DFT results

Q: What does HSE06 on r2SCAN+rVV10 geometries give for an isolated slab with 8 metal-atom layers built from bulk ferroelectric Pca21 Hf<sub>0.5</sub>Zr<sub>0.5</sub>O<sub>2</sub> in the (101) orientation (polar axis along c, alternating Hf/Zr layers, 1 extra O per 37 Å² on each face, bound as peroxide) (remark: not checked against measurements; it may have no barrier to the lower form; only metastable; the k-mesh can miss a band edge)?
A: The IE (positive polar face) is 5.34 eV, the ionization energy of the negative polar surface is 7.70 eV, the electron affinity (positive polarization face) is 1.83 eV, the electron affinity of the negative polar surface is 4.19 eV and the calculated energy band gap (counting any surface states) is 3.51 eV.